DFT results

compound	symmetry	functional	enthalpy of formation [eV atom⁻¹]
tetragonal TlCs2SbO4	I-4, No. 82	r²SCAN+rVV10	-1.50
Li2NiF4	Imma	r²SCAN+U	-2.80